BiNaTe2 (R3m) by PET-MAD-S 1.6 (machine-learned potential) -> V/N 33.7 Å^3/atom